{"compound": "Cu(cyclo[CH2CH2CHCHCH2CHCHCH]) adsorbed on Al-terminated θ-CuAl2(001)", "method": "rev-vdW-DF2", "shortest adsorbate-surface Cu-Cu bond length [Å]": 2.37, "shortest Cu–Al bond length between adsorbate and surface [Å]": 2.48, "shortest C–Al bond length between adsorbate and surface [Å]": 2.04, "length of the longest C-C bond within the adsorbed species [Å]": 1.55, "max. Cu-C bond length (adsorbate) [Å]": 2.13}
{"compound": "CuO(ads) on Cu(111)", "method": "rev-vdW-DF2", "shortest adsorbate-surface Cu-Cu bond length [Å]": 2.35, "shortest O–Cu bond length between adsorbate and surface [Å]": 1.95, "Cu-O bond length of the adsorbed species [Å]": 1.96}